| Crystal | Functional | Shortest Si-Rh distance (adsorbate Si, surface Rh) [angstrom] | Si–Cl bond length in the adsorbate [angstrom] |
|---|---|---|---|
| SiCl/Rh(111) adsorption system | rev-vdW-DF2 | 2.29 | 2.05 |